First-principles data

## InGaZnO4 with an amorphous structure, O atom (bonded to 2 Ga and 1 Zn at 1.81 to 1.96 Å), defect-free, quenched sample 3
LAK on r2SCAN geometries results
remark: such values missed their lab check; a learned potential made the glass
¹⁷O quadrupole coupling constant (C_Q): 5.48 MHz